First-principles data

We ran DFT (r2SCAN) on H at a (10-11)[1-210] STGB in hcp Ru (interstitially segregated, 1.52 solute atoms per square nanometre) and found that its d_min(H-Ru) is 1.92 angstrom, its H solute Bader net charge is -0.23 e and its change in grain boundary normal expansion with respect to the clean boundary is 0.02 angstrom.
We ran DFT (r2SCAN) on H trapped at a vacancy of O in RuO2 (P42/mnm) (H next to 3 Ru and 1 O) (remark: run without spin, though r2SCAN would give the crystal moments) and found that its shortest H-Ru interatomic distance is 1.93 angstrom, its shortest H-O interatomic distance is 2.48 angstrom and its distance from H to the nearest ideal O lattice site (vacant) is 0.03 angstrom.